Computed values

With PBEsol, we obtain for tetragonal ordered SnZr0.5Ti0.5O3 in P4mm a computed E_gap of 0.95 eV.
With HSE03, we obtain for a sheet of MoSe2 (-0.5% uniaxial strain along a shortest lattice vector) a computed E_gap of 1.77 eV.
With r2SCAN, we obtain for trigonal HgCd2SeTe2 in P3m1 (+1.5% biaxial strain in the (0001) plane) a computed E_gap of 0.16 eV.
Calculations on a two-dimensional (2D) nanosheet of GaAl2In3Se4Te2 with PBE0@PBE yield a computed E_gap of 2.99 eV.